Computed values

r²SCAN predicts that NdNi₄Cd(100) (F4̄3m) (2 Ni termination above Nd and, on the other side, Cd termination above 2 Ni) has an average surface energy of 1.75 J/m2 and a mean direction-averaged surface stress (tensile positive) of 1.3 N/m.

r²SCAN predicts that L12 Pt₃Sn(110) (PtSn termination above 2 Pt and, on the other side, 2 Pt termination above PtSn) has an average surface energy of 1.67 J/m2 and a mean direction-averaged surface stress (tensile positive) of 0.8 N/m.